DFT results

Rb2USnSe4 (space group P2/m) by r2SCAN+rVV10 → enthalpy of formation -1.31 eV per atom
TbIrGe2 (space group Immm) by r2SCAN → Tb 5d projected DOS at the Fermi level (states/eV per Tb atom) 0.38, Ir 5d projected DOS at the Fermi level (states/eV per Ir atom) 0.30, Ge 4s projected DOS at the Fermi level (states/eV per Ge atom) 0.021, Ge 4p projected DOS at the Fermi level (states/eV per Ge atom) 0.18
CsInNpF6 (space group P312) by r2SCAN+U → saturation magnetic polarisation J_s 0.16 T
AgAl (space group Pmmn) by r2SCAN → unscreened Drude plasma frequency ħω_p 6.72 eV, smallest principal Drude plasma energy ħω_p 6.02 eV, lowest plasmon energy ħω_pl 13.52 eV, negative of the ratio of the real to the imaginary part of the permittivity at 633 nm 0.64, solar absorptance α_s (opaque) 27 %, VLT (10 nm film) 16 %
SrNp(PO4)2 (space group Cmce) by HSE06 → theoretical minimum vertical gap between the valence and conduction bands 3.85 eV
ScZr (space group Pnma) by r2SCAN → intraband plasma frequency 2.69 eV, root mean square (RMS) electron velocity on the Fermi surface 2.51 ×10⁵ m/s, product of resistivity and mean free path 18.9 ×10⁻¹⁶ Ω m², lowest free-carrier plasma energy 2.13 eV, maximum plasma frequency 3.23 eV, ρλ product along the best axis 13.8 ×10⁻¹⁶ Ω m²
InSnBi (space group F-43m) by r2SCAN+rVV10 → mean atomic volume 33.0 A^3/atom
MnCr2MoO8 (space group Cmmm) by r2SCAN+U → DOS at the Fermi level 0.27 per eV per atom
HgCrIO6 (space group P312) by r2SCAN → theoretical minimum vertical gap between the valence and conduction bands 0.59 eV, theoretical band-gap energy (incl. SOC) 0.49 eV
PdPt3Se8 (space group R-3m) by r2SCAN+rVV10 → intraband plasma frequency 0.57 eV, root mean square (RMS) electron velocity on the Fermi surface 2.15 ×10⁵ m/s, product of resistivity and mean free path 366 ×10⁻¹⁶ Ω m², lowest free-carrier plasma energy 0.53 eV, maximum plasma frequency 0.64 eV, ρλ product along the best axis 263 ×10⁻¹⁶ Ω m²
NiPt3Cu4 (space group Immm) by r2SCAN → Ni 3d projected DOS at the Fermi level (states/eV per Ni atom) 1.12, Pt 5d projected DOS at the Fermi level (states/eV per Pt atom) 0.67, Cu 3d projected DOS at the Fermi level (states/eV per Cu atom) 0.16
Mn2P3O10 (space group P-1) by r2SCAN+U → average QTAIM atomic volume of Mn 10.4 Å³, average QTAIM atomic volume of P 2.8 Å³, average QTAIM atomic volume of O 16.2 Å³
Sc4Sb2N (space group I4/mmm) by r2SCAN → ratio of absorption cross-section to particle volume for a small sphere suspended in water at wavelengths of 400 to 700 nm 15 μm²/μm³, ratio of absorption cross-section to particle volume for a small sphere suspended in water at wavelengths of 700 to 1350 nm 12 μm²/μm³
KScGe2O6 (space group C2/c) by r2SCAN shifted to the HSE06 gap → long-wavelength refractive index 1.76, electronic dielectric constant 3.11, optical constant n at 589 nm 1.79, optical birefringence (λ → ∞) 0.049, birefringence at a wavelength of 589 nm 0.052, Abbe's number 47
La3Mg2Ga9 (space group Immm) by r2SCAN → n(Ga 4p) per atom summed over filled states 2.2, E_F-referenced center of mass of the occupied Ga 4p partial DOS -3.05 eV
CsTl2Sb (space group Cmcm) by r2SCAN+rVV10 → mean atomic volume 37.0 A^3/atom